Simulation summary

| Compound | Symmetry | Functional | Remark | Mean electron effective mass [electron masses] |
|---|---|---|---|---|
| Cs2AuCuSe2 | C2/m | TASK | - | 0.42 |
| AlCuHg₂S₄ | #82 | TASK | - | 0.19 |
| As₂Rh₂SSe | #4 | r2SCAN | - | 0.50 |
| Li₃NaSe₄Zr | #215 | HLE16 | doubtful | 2.34 |
| Ca₂CdSTe₂ | #71 | optB88-vdW | - | 0.62 |
| Mg2Cd3S4Se | R3m | mBJ | - | 0.28 |
| BaCa₂O₈Ta₂ | #160 | r²SCAN+D3(BJ) | - | 0.47 |
| Li2SnI6 | R-3 | rev-vdW-DF2 | - | 1.17 |
| AlGa₂InSe₃Te | #8 | HSE06+D3(BJ) | - | 0.29 |
| Se₄SnZr | #82 | PBEsol | - | 0.69 |
| KRhSe₂ | #166 | PBEsol | - | 0.29 |
| B₄NP₃ | #156 | r²SCAN+rVV10 | - | 0.28 |
| Ca₂LaNbO₆ | #12 | SG4 | - | 0.89 |
| Ag₄PbS₆Si | #8 | mBJ | - | 0.34 |
| F₈HfSn₂ | #12 | HSE06 | doubtful | 1.03 |
| K₄PdPtS₄ | #8 | HSE06 | - | 0.85 |
| CdCl₆Mg₃Zn₂ | #12 | PBEsol | doubtful: it relaxed to a cell whose proportions differ from the given one's by over 8% | 0.14 |
| CsRhS2 | R-3m | r2SCAN | - | 0.42 |
| O₄S₃Y₄ | #38 | PBEsol | - | 0.33 |
| MgAg2SiTe4 | I-4 | HSE06 | - | 0.15 |
| BrCoO₆Sr | #149 | r2SCAN | - | 1.35 |
| calcium silicon nitride | #122 | PBEsol | - | 1.31 |
| PbSnTe₄Zn₂ | #82 | HSE12+SOC | - | 0.44 |
| Ag₂Al₂OS₃ | #7 | r2SCAN | - | 0.27 |
| AlInLi₂S₄ | #121 | r²SCAN+D3(BJ)-ATM | - | 0.30 |
| LiHTe | Ama2 | optPBE-vdW | doubtful | 0.57 |
| Na2YAuI5Br | P1 | PBEsol | doubtful | 1.09 |
| Ag2CdSiS4 | Pmn21 | r2SCAN | - | 0.22 |
| F₄La₂O₂Sr | #139 | r²SCAN+D3(BJ) | - | 0.75 |
| BeCdPbS₄Zn | #82 | SCAN | - | 0.51 |
| Cd₃S₅SeZn₃ | #156 | PBEsol | - | 0.13 |
| Ag₂Lu₂O₅Se₂Sr₃ | #139 | LDA | - | 0.24 |